formula; space group; system; method; remark; highest stable charge [e]; lowest stable charge [e]
diamond cubic Si; Fd-3m; Ga on Si's site next to Se on Si's site; DFT-HSE06; shallow levels aren't counted; 1; 0
β-gallium sesquioxide; -; N_O defect; DFT-HSE06; shallow levels aren't counted; 4; -1